First-principles data

- potassium thallium tantalum selenide K2TlTaSe4 (#121): rev-vdW-DF2 lowest optical phonon at the zone centre (negative if imaginary) 34.50 cm⁻¹
- titanium tantalum molybdenum silicide Ti2TaMoSi4 (#25): GGA-PBEsol lowest optical phonon at the zone centre (negative if imaginary) 82.29 cm⁻¹
- CaAl2O4 (P21/m), -0.8% biaxial strain in the (001) plane: r²SCAN lowest optical phonon at the zone centre (negative if imaginary) 162.8 cm⁻¹
- Cu2AlBS4 (#82), +0.8% biaxial strain in the (001) plane: GGA-PBEsol lowest optical phonon at the zone centre (negative if imaginary) 88.07 cm⁻¹
- RbAgF2 (R-3m): vdW-DF2 lowest optical phonon at the zone centre (negative if imaginary) 69.99 cm⁻¹
- Nb2Co intermetallic (#140), -3% biaxial strain in the (110) plane: HSE lowest optical phonon at the zone centre (negative if imaginary) 103.1 cm⁻¹
- rubidium sodium iridium oxide Rb2NaIrO6 (#225): SevenNet-0 (machine-learned potential) lowest optical phonon at the zone centre (negative if imaginary) 72.59 cm⁻¹
- BeCu2SiTe4 (#82): GGA-PBEsol lowest optical phonon at the zone centre (negative if imaginary) 61.00 cm⁻¹, mean lattice thermal conductivity at 300 K 12.98 W/(m K), lattice thermal conductivity across the c axis at 300 K 13.13 W/(m K), lattice thermal conductivity along the c axis at 300 K 12.67 W/(m K), mean lattice thermal conductivity at 300 K with a single isotope of each element 13.44 W/(m K)